Calculated properties

A Hf dopant on an Al site complexed with an Al-site vacancy (HfAl–VAl) in corundum (aluminum(III) oxide) (charge -3, spin 1/2, about C1 symmetry, nucleus: Al with 6 O at 1.83 to 1.99 Å, 2.92 Å from the atom with the most spin) was studied in DD-PBE0 on HSE06 geometries, where its ²⁷Al quadrupolar coupling constant equals 2.48 MHz and its ∫(ρ↑ − ρ↓) dV over the atom's Voronoi cell equals 0.008 electrons.